With r²SCAN, we obtain for orthorhombic ZrAl (space group #57) a 4d-projected local density of states at the Fermi level per eV per zirconium atom of 0.77 and a 3p-projected local density of states at the Fermi level per eV per aluminum atom of 0.22.
With r2SCAN+rVV10, we obtain for monoclinic FeTaSe2 (space group #14) a DOS(EF) (with SOC) of 0.15 per eV per atom.